Calculated properties

## RhNiTi₂ [P4/mmm], keeping the RhNiAl₂ lattice
WC results
remark: doubtful
average Fermi velocity: 3.066 10⁵ m/s

## NaSn [P4/mmm], on the lattice of NaBi
DFT (LDA) results
average Fermi velocity: 9.893 10⁵ m/s